## interstitial O2 in a-InGaZnO4 (cooling rate 3 K/ps), void-adjacent site, q = 0 geometry: triplet O2, d(O–Zn) = 2.43 Å, no metal bond on the second O
DD-PBE0 results
remark: a learned potential made the glass; not checked against measurements, and a related check on crystals missed; one site in one model; includes a lasting rearrangement of the glass
effective U parameter (correlation energy): 0.18 eV